* (111) surface of silicon with one F atop every top-layer Si atom, etch step (*Si)SiF3 + Br(g) → *Si• + SiBrF3(g) (Br• breaking the last Si-Si back bond; once the site has reacted with 2 F2), surface area of 1.15 nm² per cell: r2SCAN+rVV10 (remark: this method missed its lab check on barriers; an adsorbed atom starts beneath the surface; semilocal DFT tends to lower or remove radicals' barriers; without the halogen atom's spin-orbit coupling) energy of the transition state relative to the isolated reactants 0.14 eV